Simulation summary

Task: estimate the HISS result for a vacant O site paired with a vacant O site in monoclinic gallia (on O bonded to 3 Ga at 1.91 Å on average and O bonded to 3 Ga at 1.87 Å on average, magnetization 0 μB per cell at charge +2 and 1 μB per cell at charge +1) (remark: one charge is never the lowest (negative U); the host also self-traps holes; such values missed their lab check).
Answer: vertical emission energy if radiative (hole capture at charge +1) 2.85 eV

Q: What does optB86b-vdW give for anti-aligned bilayer PtSe$_2$ under interlayer sliding (initial stacking AbC AcB, final stacking AbC BaC) (ε$_{biaxial}$ = +2%, registry given bottom first, anions in caps) (remark: the same calculation in r2SCAN+rVV10 missed its lab check; sensitive to the choice of valence shells)?
A: The width of a shear domain wall (Frenkel-Kontorova model) is 2.71 nm.

Task: estimate the r2SCAN result for a Ga atom (bonded to 5 O; 3.85 Å from the defect) at an O vacancy (charge +2; the missing O was bonded to 1 Ga and 2 Zn; nearest metals Zn at 2.4 Å, Ga at 2.5 Å, Zn at 2.7 Å, Zn at 3.0 Å and Zn at 3.4 Å) in non-crystalline In–Ga–Zn oxide with [In]:[Ga]:[Zn] = 5:1:3 (remark: not checked against measurements; a learned potential made the glass; includes a lasting rearrangement of the glass; without the cell's charged background, about 0.2 eV higher per unit of positive charge; with the core hole its sign may differ).
Answer: initial-state Ga 1s binding-energy shift (relative to its element's mean in the defect-free film) 0.36 eV and initial-state Ga 1s binding-energy shift (relative to the same atom without the defect) 0.15 eV

Q: What does optB88-vdW//rev-vdW-DF2 give for CH$_3$ on Rh(211) (simulation cell of 1.07 nm² in the surface plane)?
A: The mean adsorption energy per adsorbate (negative if bound) (10.3 per nm²) is -1.79 eV.

Q: What does r²SCAN+rVV10 give for a ferroelectric Pca2_1 HfO$_2$(111) film sandwiched between W-terminated WN(0001) electrodes under short-circuit conditions (6 cation planes thick, NiAs-type WN strained to fit the film, abrupt single-domain model, polarization counted from cubic fluorite, at the interface that the polarization points away from) (remark: not checked against measurements; the electrode is strained by up to 5.0%)?
A: The distance from the film's outermost cations to the electrode's first plane is 2.87 Å, the buckling of the electrode's first plane is 0.23 Å, the Bader charge of the nearer half of the electrode is 2.30 e/nm², the mean Bader charge of the film's outermost O is -1.27 e and the greatest height of the film's O beyond its outermost cations is 1.18 Å.

Q: What does HSE06 (partly with r²SCAN force constants) + T-matrix and Boltzmann transport give for Mg on Ga's site in zinc-blende GaAs (space group F-43m) (charge -1, no free-carrier scattering) (remark: the same calculation in r2SCAN missed its lab check on dopants that give free carriers; the defect's scattering is probably a little low)?
A: The threshold defect concentration (lowering the lattice thermal conductivity at 300 K by 10%) is 2.5e+19 cm⁻³ and the threshold defect concentration (lowering the lattice thermal conductivity at 300 K by 50%) is 3.6e+20 cm⁻³.

Task: estimate the r²SCAN+rVV10 result for the polar Pca2₁ phase of Hf$_{0.5}$Zr$_{0.5}$O$_2$ with 6.25 cat.% Ge (fully relaxed, one Hf$_{15}$Zr$_{15}$Ge$_2$O$_{64}$ special quasirandom structure (SQS), single-domain, x_1 along the long axis and x_3 along P, with P referenced to fluorite).
Answer: clamped-ion piezoelectric constant e33 0.58 C/m², internal-strain part of the piezoelectric constant e33 -2.35 C/m² and clamped-ion elastic constant C33 446 GPa

Task: estimate the PBE0-D3(BJ) result for gaseous Si(allyl)F3.
Answer: dipole moment 2.24 D, HOMO energy -7.76 eV, calculated HOMO-LUMO gap 7.41 eV, zero-point energy 210.6 kJ/mol, standard entropy at 298 K 376 J/(mol K) and harmonic wavenumber of the strongest infrared band 971 cm-1

Task: estimate the r²SCAN+rVV10 result for SiH4 adsorbed on β-Si3N4(0001) with 6.0 OH and 6.0 NH per nm² (coverage 0.67 per nm², intact) (remark: not checked against measurements; the surface is metastable, as it has a lower form).
Answer: adsorption energy (negative if bound) -0.28 eV

Q: What does PBEsol on rescaled r²SCAN geometries give for a free-standing 1.52 nm diameter [100] nanowire of Ta (space group Im-3m) (33 atoms per repeat) (remark: not checked against measurements)?
A: The excess energy over the bulk crystal (0 K) is 0.820 eV/atom and the excess energy per nominal surface area (0 K) is 2.80 J/m².

Q: What does r²SCAN+rVV10 give for the reaction Si-N + H2S → Si-SH + H-N of one molecule with one Si-N bond in amorphous hydrogenated silicon nitride (SiN:H) with 20 atomic percent hydrogen (simulation cell Si$_{44}$N$_{62}$H$_{26}$) (averaged over 3 representative bonds) (remark: this method missed its lab check on reaction energies; the glass is a bond-switching model; many such bonds gave no path; at some sites the attacked bond doesn't fully break; at some sites it includes a lasting rearrangement of the glass)?
A: The reaction energy (from the free gas and the empty glass, negative if favourable) is 2.10 eV.

Q: What does r²SCAN+rVV10//rev-vdW-DF2 give for Al(CH3CH(CH2)CH3)F adsorbed on Al-terminated γ-TiAl(110) (remark: the same calculation in rev-vdW-DF2 missed its lab check; the slab's lower magnetic state isn't used)?
A: The formation energy (against Al(s), CH4(g), HF(g) and H2(g)) is -0.13 eV.

Q: What does r²SCAN+rVV10 give for monolayer GeSe in the SnS structure (+4% in-plane biaxial strain, coherent polarization reversal, lattice parameters held fixed) (remark: not checked against measurements)?
A: The switching barrier is 471.76 meV per 4-atom cell.

Q: What does r²SCAN with half a core hole give for an O atom (of a hydroxyl; neighbours Zn at 1.96 Å (which has 4 O), In at 2.17 Å (6 O); H at 0.983 Å; 0.98 Å from the defect) at interstitial H (charge +1; as a hydroxyl; nearest metals Zn at 2.3 Å, Ga at 2.4 Å, In at 2.5 Å, In at 2.8 Å and Zn at 3.0 Å) in a-InGaZnO$_4$ cooled at a rate of 3 × 10¹² K/s (1 eV line broadening, absolute energy scale set by the measured peak of ZnO) (remark: such values missed their lab check; a learned potential made the glass; includes a lasting rearrangement of the glass)?
A: The onset of the O K-edge absorption (where the cross-section reaches 0.25 Mb) is 533.41 eV, the centroid of the O K-edge absorption (over 528 to 548 eV) is 539.68 eV, the peak energy of the O K-edge absorption (1st of 2 peaks) is 535.8 eV and the peak energy of the O K-edge absorption (2nd of 2 peaks) is 539.3 eV.

Task: estimate the ωB97M-V//ωB97X-D3(BJ) result for gaseous Ir(iPr-amd)(CO)2 (name: dicarbonyl(N,N'-diisopropylacetamidinato)iridium).
Answer: root-mean-square radius of the extra electron's orbital in the relaxed anion 2.3 Å

Task: estimate the harmonic transition-state theory on RPBE//rev-vdW-DF2 result for the reaction PF* → F* + P* on Al-terminated RuAl(100) (remark: no saddle, as the path falls straight to the products).
Answer: log10 of the forward rate constant in s⁻¹ (200 °C) 7.8, log10 of the forward rate constant in s⁻¹ (300 °C) 8.5, log10 of the forward rate constant in s⁻¹ (400 °C) 9.1 and log10 of the backward rate constant in s⁻¹ (300 °C, per site at unit coverages) -9.8

Task: estimate the a collision-limit estimate on PBE0-D3(BJ) result for the gas-phase reaction TaCl4Br → TaCl4 + Br (remark: not checked against measurements).
Answer: log10 of an upper bound on the high-pressure rate constant in s⁻¹ (200 °C) -14.4, log10 of an upper bound on the high-pressure rate constant in s⁻¹ (300 °C) -9.0 and log10 of an upper bound on the high-pressure rate constant in s⁻¹ (400 °C) -5.2

Q: What does RPBE on rescaled rev-vdW-DF2 geometries give for the Sb_Mo defect 5.0 Å beneath the Si-terminated surface of tetragonal MoSi$_2$(112) (remark: the same calculation in rev-vdW-DF2 missed its lab check on pure metals)?
A: The substitution energy (Sb taken from gaseous SbH3 minus 3/2 H2, Mo returned to solid Mo) is 4.53 eV.

Task: estimate the r2SCAN result for the coincidence interface of C54 TiSi2(001) with Ta-terminated WC-type TaN(0001) (7:19 commensurate surface cells, twist angle 4.2°, in-plane strains of -1.2% and -1.8% in TaN, axes chosen so that a < b < c) (remark: an idealized interface).
Answer: shortest Si-N distance across the interface 3.70 Å, shortest Si-Ta distance across the interface 2.55 Å, shortest Ti-N distance across the interface 3.95 Å and shortest Ti-Ta distance across the interface 2.62 Å

Task: estimate the r²SCAN+rVV10 result for amorphous HfO$_2$ with 5.0 F per nm² put in place of OH, relative to a starting surface with 6.7 OH per nm² (lateral cell area of 1.20 nm²) (remark: a rebuilt layer, which a real surface needn't reach; one patch of a glass that a learned potential made).
Answer: highest occupied level of the slab's upper half (relative to vacuum) -7.08 eV and lowest unoccupied level of the slab's upper half (relative to vacuum) -2.61 eV

Task: estimate the DD-PBE0 on HSE06 geometries result for an In dopant on an Al site in α-aluminium oxide (space group R-3c) (charge +1, spin 1/2, about C1 symmetry, nucleus: Al with 6 O at 1.85 to 1.97 Å, 3.33 Å from the atom with the most spin).
Answer: net spin on the atom (in its Voronoi cell) -0.002 electrons

Q: What does r²SCAN on HSE06 geometries give for a vacancy of O next to a vacancy of Zr in HfZrO4 (space group Pc) (polar orthorhombic phase, Hf and Zr in alternate (001) planes, charge -1, spin 1/2, on the O site with 1 Hf and 2 Zr at a mean 2.11 Å, about C1 symmetry, nucleus: O with 2 Hf at 2.10 to 2.11 Å and 1 Zr at 2.11 Å, 2.7 Å from the atom with the most spin) (remark: this charge is never the stable one)?
A: The quadrupole coupling eQVzz/h of ¹⁷O is 1.23 MHz and the net spin on the atom (in its Voronoi cell) is 0.026 electrons.

Q: What does transition-state theory on rev-vdW-DF2//r²SCAN+rVV10 give for tricarbonyl(trimethylenemethane)ruthenium adsorbed on a full inhibitor layer of butyltrihydroxysilane (bound by Si(nBu)(OH)3 + H* → SiC4H11O2* + H2O; 2.8 per nm²), less one molecule per cell, on amorphous SiO$_2$ with 4.1×10¹⁴ OH/cm² (at a gas pressure of 10 Pa, in a 1.45 nm² simulation cell) (remark: not checked against measurements; one patch of a glass that a learned potential made; the slab has a lower form; with estimated vibrations)?
A: The log10 of the equilibrium fractional coverage by the intact molecule, ignoring reactions (250 °C) is -9.1.

Q: What does PBE0-D3(BJ) give for gaseous CH3NH2?
A: The dipole moment is 1.29 D, the HOMO energy is -6.86 eV, the calculated HOMO-LUMO gap is 6.68 eV, the zero-point energy is 168.6 kJ/mol and the standard entropy at 298 K is 241 J/(mol K).